Computed values

Within HSE, tetragonal Al$_2$SbAs (No. 122) is found to have a theoretical smallest direct gap of 1.83 eV.
Within r²SCAN, trigonal BaAl$_2$Ti$_2$O$_8$ (No. 147) is found to have an enthalpy of formation of -3.30 eV atom⁻¹.